Simulation summary

## glassy HfO2, reaction Hf-O + H2 → Hf-H + H-O of one molecule with one Hf-O bond, one site chosen for a low-lying TS, d(Hf–O) = 1.92 Å, ∠Hf–O–Hf = 113°, 7 O on the attacked Hf, 2 Hf on the leaving O
r²SCAN+rVV10 results
remark: barely checked against measurements; a learned potential made the glass; other bonds change too; probably about 0.2 eV too low, to judge by coupled cluster on molecules; the search is unsure in glasses with a metal; the attacked bond doesn't fully break; a higher saddle may lie on the way
transition-state energy (relative to the free gas and the empty glass): 0.60 eV
activation barrier (from the molecule's lowest state beside the bond): 0.65 eV

## Ru(0001)-(2×2)-O (0.25 ML, hcp sites), reaction RuO4 → RuO3* + O*, A = 1.01 nm² per cell
rev-vdW-DF2//r²SCAN+rVV10 results
remark: r2SCAN+rVV10 missed its lab check on barriers; its electronic state is in doubt
transition-state energy (relative to the separated reactants): -2.81 eV

## amorphous Si3N4 surface with 4.3 NH2 nm⁻² and 4.3 NH nm⁻², reaction N-H* + HfCl4 → N-HfCl3* + HCl at a full inhibitor layer of acetylacetone (enol) (bound by Hacac + NH2* → C5H7O2* + NH3; 3.4 per nm²), less one molecule per cell,, A = 1.16 nm² per cell
r²SCAN+rVV10 results
remark: not checked against measurements; from a constrained structure, not a true saddle; its edge-sharing tetrahedra may be unusually reactive; one patch of a glass that a learned potential made; the slab has a lower form
transition-state energy (relative to the separated reactants): -0.27 eV
activation barrier (from the adsorbed state): 1.29 eV
shift of the transition-state energy by the inhibitor (inhibited less uninhibited surface, each at its best site): 1.02 eV

## hydroxylated m-ZrO2(-111) surface (4.5 bridging OH/nm²), reaction O-H* + MoCl5 → O-MoCl4* + HCl, A = 1.33 nm² per cell
rev-vdW-DF2//r²SCAN+rVV10 results
remark: r2SCAN+rVV10 missed its lab check on barriers; a lower path may exist
transition-state energy (relative to the separated reactants): -1.70 eV

## geminal-silanol-terminated α-quartz SiO2(0001) (9.7 OH nm⁻²), etch step (*O)SiCl3 + HCl(g) + H2O(g) → *OH + H2O(g) + SiCl4(g) (HCl breaking the last Si-O back bond, with H2O as the proton's relay; once the site has reacted with 1 HCl), simulation cell of 1.44 nm²
RPBE//r²SCAN+rVV10 results
remark: r2SCAN+rVV10 missed its lab check on barriers
transition-state energy (relative to the separated reactants): 1.18 eV
reverse barrier (from an intermediate): 2.62 eV
overall barrier (largest rise from any state to a later one, desorption included): 1.60 eV

## a-Al2O3 (7.2 OH/nm²), reaction O-H* + Hf(NMe2)4 → O-Hf(NMe2)3* + HNMe2 (Hf(NMe2)4 = tetrakis(dimethylamido)hafnium) at a full inhibitor layer of aniline (bound by aniline + OH* → C6H6N* + H2O; 4.5 per nm²), A = 1.11 nm² per cell
rev-vdW-DF2//r²SCAN+rVV10 results
remark: not checked against measurements; from a constrained structure, not a true saddle; one patch of a glass that a learned potential made; the slab has a lower form
transition-state energy (relative to the separated reactants): 9.80 eV
activation barrier (from the adsorbed state): 10.42 eV

## bare W(110), reaction Hf(OtBu)4 → C16H35HfO4* + H* (by C-H scission; Hf(OtBu)4 = tetrakis(tert-butoxo)hafnium) at a full inhibitor layer of pyridine (bound by pyridine → C5H4N* + ½ H2; 4.7 per nm²), less one molecule per cell,, 1.48 nm² cell
optB88-vdW//r²SCAN+rVV10 results
remark: not checked against measurements; the inhibitors move aside, over an unknown barrier
transition-state energy (relative to the separated reactants): 0.18 eV
activation barrier (from the adsorbed state): 1.55 eV
shift of the transition-state energy by the inhibitor (inhibited less uninhibited surface, each at its best site): 2.54 eV
reaction energy (from the separated reactants to the adsorbed products): -0.19 eV

## bare TiN(100), reaction [C5H9O2]* + MoCl5 → Cl* + [C5H9O2]MoCl4* at a full inhibitor layer of pivalic acid (bound by tBuCOOH → C5H9O2* + ½ H2; 3.9 per nm²), less one molecule per cell,, 1.78 nm² cell
rev-vdW-DF2//r²SCAN+rVV10 results
remark: not checked against measurements; from a constrained structure, not a true saddle
transition-state energy (relative to the separated reactants): 1.65 eV

## pristine Cu(111), reaction HfCp2Cl2 → Hf(C5H5)2Cl* + Cl* (HfCp2Cl2 = dichlorobis(cyclopentadienyl)hafnium) at a full inhibitor layer of aniline (bound by aniline → C6H6N* + ½ H2; 5.4 per nm²), less one molecule per cell,, A = 1.48 nm² per cell
rev-vdW-DF2//r²SCAN+rVV10 results
remark: not checked against measurements; a surface atom is drawn up, over an unknown barrier; from a constrained structure, not a true saddle
transition-state energy (relative to the separated reactants): 2.15 eV
activation barrier (from the adsorbed state): 2.74 eV
shift of the transition-state energy by the inhibitor (inhibited less uninhibited surface, each at its best site): 2.37 eV